## C4H4I2ZnN2 [C2/c]
DD-r2SCANH+SOC results
calculated direct band gap: 3.593 eV

## trigonal Sn₃Pb₃S₄Se₂ [P3m1], -2% uniaxial strain along [11-20]
DFT-HSE06 results
remark: doubtful: the cells may differ in a second way, such as a distortion that only some of them made, so their differences needn't come from the stated change
calculated direct band gap: 0.397 eV
E_strain: 0.466 meV per atom

## tetragonal Mg₂SeS [P4̄m2], -1% uniaxial strain along [100]
PBEsol+D3(BJ) results
calculated direct band gap: 2.776 eV

## trigonal SnZr₂S₃Se₃ [P3m1]
HSE12s results
calculated direct band gap: 1.763 eV